DFT-HSE06 run on orthorhombic BiCuSCl2 (Cmc21) finished: magnetic moment per atom = 0.0 μB per atom